| compound | space group | case | method | remark | result |
|---|---|---|---|---|---|
| H-covered Si(001)-2×1, strained by −3.0% in its plane | - | reaction SiCl2(g) + H* → SiHCl2* (insertion in a surface bond) at a surface Si atom, cell cross-section 2.22 nm² parallel to the surface | transition-state theory on RPBE//r2SCAN+rVV10 | not checked against measurements | log10 of the rate of crossing the barrier in s⁻¹ (from the gas at 1 Torr, per free site, 400 °C) -5.2; log10 of the rate of crossing the barrier in s⁻¹ (from the gas at 1 Torr, per free site, 600 °C) -3.6; log10 of the rate of crossing the barrier in s⁻¹ (from the gas at 1 Torr, per free site, 800 °C) -2.6; log10 of the rate of crossing the barrier in s⁻¹ (from the gas at 1 Torr, per free site, 1000 °C) -1.8 |
| Nb–Ag pair (neutral atoms, isolated) | - | lowest state found, referenced to the free atoms | scalar-relativistic Hartree-Fock | not checked against measurements | interaction energy (0.7 Å apart) 951.6 eV; interaction energy (0.8 Å apart) 560.1 eV; interaction energy (0.9 Å apart) 334.3 eV; interaction energy (1 Å apart) 205.9 eV; interaction energy (1.1 Å apart) 130.6 eV; interaction energy (1.2 Å apart) 84.92 eV |
| an adatom of Bi on free-standing monolayer 1T-HfSe2 | - | - | r2SCAN+rVV10 | not checked against measurements | binding energy of the free neutral atom to the sheet (positive if bound) 0.36 eV |
| Si(001)/Si₄O₅N₂ interface | - | Si dangling bond (backed by three Si, a model of the Pb1 centre) with P in place of the Si near the interface, at a depth of 1.1 Å in the Si from interface 2 | HSE06 | one site in one model; not checked against measurements | passivation reaction energy (negative if exothermic) exchanging atoms with black P and Si (Fermi level at mid-gap of Si) -1.53 eV |
| baddeleyite-type HfO₂ | - | Fᵢ–C_O complex, charge 0, spin 1/2, on the O site with 3 Hf at a mean 2.08 Å, about C1 symmetry, nucleus: O with 1 C at 1.44 Å and 3 Hf at 2.11 to 2.21 Å, 1.44 Å from the atom with the most spin | r2SCAN on HSE06 geometries | a lower, rearranged state exists; in a test radical the isotropic part was over 25% off the all-electron value | isotropic ¹⁷O hyperfine coupling a -26.9 MHz; axial ¹⁷O hyperfine coupling b (A∥ = a + 2b) -17.0 MHz |
| β-Si₃N₄(0001) (NH₂: 6.0 nm⁻², NH: 6.0 nm⁻²) | - | band of the antisymmetric N-H stretch of weakly hydrogen-bonded NH2 bonded to Si (4 modes per cell) at the reacting site before the step N-MoF5* + N2H4 → N-MoF4(NHNH2)* + HF (earlier: MoF6 binds at N-H and loses F as HF; one surface proton had also moved), cell covering 1.5 square nanometres | rev-vdW-DF2 | not checked against measurements | infrared intensity (per cell, field normal to the surface) 13 km/mol |
| oxygen vacancy (V_O) close to the interface between amorphous Al₂O₃ and amorphous SiO₂ | - | 1.2 Å into the amorphous Al2O3 from interface 1, total charge +1, reaction: H in the O vacancy → the vacancy + H on a nearby anion | r2SCAN | one path at one site in one model; an end point may not be fully relaxed; may include a change elsewhere in the stack; not checked against measurements | forward barrier 2.45 eV; reverse barrier 0.76 eV; reaction energy (final less initial state) 1.68 eV |
| 1,2,4-triazole adsorbed on amorphous SiO2 with 4.1 F per nm² | - | molecular adsorption, coverage 0.69 nm⁻² | rev-vdW-DF2//r2SCAN+rVV10 | not checked against measurements; one small patch, and a learned potential made the glass; the surface is metastable, as it has a lower form | adsorption energy (negative if bound) -0.58 eV |
| the reaction SiCl3N(C(CH3)(NCH3))(CH3)* → Me-amd* + SiCl3* on Co/Si-terminated CoSi(100) | - | Me-amd: N,N'-dimethylacetamidinate | harmonic transition-state theory on optB88-vdW//rev-vdW-DF2 | the same calculation in rev-vdW-DF2 missed its lab check on barriers; DFT didn't follow the whole path | log10 of the backward rate constant in s⁻¹ (300 °C, per site at unit coverages) -4.6; log10 of the reaction probability per collision from the gas (300 °C) 0.0 |
| Pt(CH₃)₂(CO)₂(ads) → Pt(CH₃)(CO)₂(ads) + CH₃(ads) on PtSi(011) with Si termination, axes b < a < c | - | - | r2SCAN+rVV10//rev-vdW-DF2 | the same calculation in rev-vdW-DF2 missed its lab check; it probably has a faster way to split | activation barrier from the adsorbed reactant 0.26 eV; energy of the transition state relative to the gas-phase reactant -1.38 eV |
| Si2N2O | Cmc21 | Ti on Si's site, charge -2, spin 1, about C1 symmetry, nucleus: Si with 3 N at 1.64 to 1.75 Å and 1 O at 1.65 Å, 3.13 Å from the atom with the most spin | HSE06 | this charge is never the stable one; the ground state is unsure; the isotropic part lacks core polarization | isotropic ²⁹Si hyperfine coupling a -16.2 MHz; axial ²⁹Si hyperfine coupling b (A∥ = a + 2b) 0.52 MHz |
| the reaction Ir(acac)(CO)2(g) + 1/2 chd(g) → Ir(s) + Hacac(g) + 1/2 C6H6(g) + 2 CO(g) | - | Hacac: acetylacetone (enol), acac: acetylacetonate, chd: 1,3-cyclohexadiene | ωB97M-V with measured sublimation enthalpies | this method missed its lab check | reaction enthalpy at 298 K 0.30 eV |
| amorphous Al₂O₃ surface with an F coverage of 7.2 nm⁻² | - | reaction AlBr* + F* + SiBr4(g) → AlBr2* + SiFBr3(g) at a top Al atom (originally bonded to 2 O and 2 F), simulation cell with a 1.11 nm² cross-section parallel to the surface | ωB97M-V//r2SCAN+rVV10 | not checked against measurements; a state may be metastable; one patch of a glass that a learned potential made; the surface is metastable, as it has a lower form | reaction energy of the ligand's uptake -0.18 eV |
| 4H-SiC | - | Cᵢ defect, 4H polytype, charge +1, spin 1/2, about C1 symmetry, nucleus: Si with 4 C at 1.82 to 1.87 Å, 1.82 Å from the atom with the most spin | DD-PBE0 on HSE06 geometries | - | net spin on the atom (in its Voronoi cell) 0.025 electrons |
| 180° wall with an (010) wall plane in the polar o-phase (Pca2_1) of Hf₀.₈₈₉La₀.₀₅₆Ta₀.₀₅₆O₂ | - | no phase flip of the tetragonal pattern, polar layers coincident across the wall, a single random decoration of 216 lattice sites | r2SCAN+rVV10 | - | lattice constant a (of a single domain) 5.252 Å; lattice constant b (of a single domain) 5.056 Å; lattice constant c (of a single domain) 5.073 Å |
| CuAl₂ | I4/mcm, No. 140 | interstitial C paired with interstitial H, theta phase, 96-site supercell, separated by 3.86 Å with 1 neighboring host atom in common, C and H adjacent to 5 and 2 Al respectively | r2SCAN | - | change in the relaxation volume on pairing -1.5 Å³; largest displacement of a host atom 0.46 Å; Bader charge of C -2.86 e; shortest C-Al distance 1.95 Å; Bader charge of H -0.89 e; shortest H-Al distance 1.66 Å |
| InGaZnO₄ | P2/m, No. 10 | Ag diffusing interstitially, with its cations ordered, path: the lowest for long-range travel along one line, charge +1 | r2SCAN | a rival form or path lies close; not checked against measurements | migration barrier at a hydrostatic volume change of -1.5% 0.318 eV; migration barrier at +2% biaxial strain in the (001) plane 0.123 eV; migration barrier at -1% strain under uniaxial stress along [100] 0.480 eV |
| Sn-doped In₂O₃ (Ia-3, 6.25% of In sites substituted, 1.9×10²¹ cm⁻³) | - | dopants: neutral and periodic, site neighbors: 6 O, lattice: undoped r2SCAN, site symmetry: -3, SOC: off | TASK on r2SCAN geometries | the same calculation in HSE06 missed its lab check; another form is close in energy, and other methods may prefer it | rise of the absorption edge (undoped host with as many electrons in rigid bands) 1.623 eV; optical effective mass (undoped host with as many electrons in rigid bands) 0.461 m_e; unscreened plasma energy (undoped host with as many electrons in rigid bands) 2.39 eV |
| gaseous WCl4(SMe2) | - | name: tetrachloro(dimethyl sulfide)tungsten | ωB97M-V//ωB97X-D3(BJ) | not checked against measurements | adiabatic electron affinity 2.16 eV |
| Si₄₆N₃₂C₂₆H₂₈ model of a-SiCN:H at 21 at% H | - | one Ar atom | transition-state theory on r2SCAN+rVV10 | not checked against measurements; the glass is a bond-switching model; uncertain by an order of magnitude or more; a real film may be far more permeable | log10 of the permeability in mol/(m s Pa) (dilute gas, 25 °C, median over 5 cells) -59.7; log10 of the permeability in mol/(m s Pa) (dilute gas, 200 °C, median over 5 cells) -42.9; log10 of the permeability in mol/(m s Pa) (dilute gas, 400 °C, median over 5 cells) -34.4 |
| clean TiN(100) surface | - | N atom (bonded to 2 C and Hf, and to Ti of the surface; N-C 1.46 to 1.47 Å, N-Hf 2.20 Å, N-surface Ti 2.29 Å; one of 2 alike) of intact adsorbed Hf(NMe2)4, 0.86 nm⁻² coverage | r2SCAN ΔSCF on r2SCAN+rVV10 geometries | not checked against measurements; the hole is probably overscreened in this small cell | core-level N 1s binding-energy shift (relative to N bonded to 2 C and Hf in gaseous Hf(NMe2)4, after adding the adsorbate-free surface's work function) -1.04 eV; final-state (screening) part of the N 1s shift (relative to N bonded to 2 C and Hf in gaseous Hf(NMe2)4, after adding the adsorbate-free surface's work function) -1.84 eV |
| aqueous cleavage of the Si-Si bond of SiH2-SiH2 in the ring SiH2(SiH2)3 (a cluster model of amorphous silicon) by water | - | model with 3 extra explicit waters, reacting directly in pure water without forming an adduct | r2SCAN-D4/SMD//B3LYP-D4 | this method missed its lab check | Gibbs energy barrier at 25 °C (largest rise from the reactants or any minimum reached first) 89.1 kJ/mol; log10 of the Eyring rate per bond in s⁻¹ (25 °C, in pure water) -2.8 |
| removal of one neutral bromine atom from SnClBr₃⁺ in vacuum to leave SnClBr₂⁺ | - | - | ωB97M-V//ωB97X-D3(BJ) | not checked against measurements | dissociation energy at 0 K 0.90 eV |
| baddeleyite (ZrO₂) | - | Zn diffusing interstitially, path: the lowest for long-range travel within one plane, charge +2 | HSE06 | not checked against measurements | migration barrier 2.18 eV |